Calculated properties

Crystal  Space group  System  Theory  Result
Cs4TlCa3Br12  Im-3m  -  r2SCAN+rVV10 shifted to the HSE06 gap  refractive index extrapolated to infinite wavelength 2.03; electronic dielectric constant 4.11; index of refraction at 589 nm 1.94; lowest photon energy with direct absorption coefficient α_dir ≥ 1 μm⁻¹ 0.82 eV; calculated optical absorption onset relative to Eg 0.19 eV; lowest photon energy with direct absorption coefficient α_dir ≥ 10 μm⁻¹ 0.82 eV
La6CoRhIr2  R3  -  r2SCAN  electron occupation of the 4d subshell per rhodium atom 8.4; DOS-weighted average of E − EF over occupied Rh 4d states -2.45 eV; electron occupation of the 5d subshell per iridium atom 8.0; DOS-weighted average of E − EF over occupied Ir 5d states -2.69 eV
FeGa2SeS3  P1  -  r2SCAN  B/G ratio 1.75; longitudinal elastic wave velocity (vl) 4.52 km s⁻¹; sound velocity vT (shear mode) 2.58 km s⁻¹; Debye sound velocity vD 2.86 km s⁻¹; ΘD 304 K; minimum lattice thermal conductivity 0.69 W m⁻¹ K⁻¹
K3U2NpO9  P-3m1  237Np Mössbauer spectrum  r2SCAN  chemical isomer shift of neptunium with respect to NpAl2 -37 mm/s